DFT results

| compound | method | result |
|---|---|---|
| B8 AlP | DFT (r2SCAN) | density of states at the Fermi level 0.119 states/eV per atom; ΔE relative to the WZ phase 304.5 meV/atom |
| ThCr2Si2-type BaNi$_{2}$As$_{2}$ | DFT-LDA | density of states at the Fermi level 0.772 states/eV per atom |